Simulation summary

Formula; Symmetry; Method; Result
orthorhombic Sc3AlC4 (scandium aluminum carbide); Immm, orthorhombic; r²SCAN; "G 136 GPa; tensile modulus 323 GPa"
cubic Ta5AuS (tantalum gold sulfide); F-43m, cubic; r²SCAN; cell volume per atom 18 Å³/atom
famatinite-type In0.75Ga0.25As; -; r2SCAN+rVV10; magnetic moment 0.0 Bohr magnetons per atom
orthorhombic Sb(SeO4)F3; P2_12_12_1, orthorhombic; HSE06+D3; "computed minimum direct band gap 4.64 eV; theoretical density 4.00 g/cm³; decomposition energy ΔEd (compound minus competing phases) 46 meV per atom"